Simulation summary

Calculations on the step HBr* → Br* + H* on the Si-terminated Mo3Si(110) surface with a Br precoverage of 7.4 nm⁻² (A = 1.35 nm²) with rev-vdW-DF2 (remark: the layer rearranges into a higher form than its reference, and a lower one may exist) yield a r(Br···H) of the scissile bond in the transition structure of 1.73 Å, an imaginary frequency of the transition state (magnitude, rigid slab) of 762 cm-1, a Bader charge on the adsorbate in the transition state (net) of -0.36 e and a ZPE correction to the forward barrier of -0.08 eV.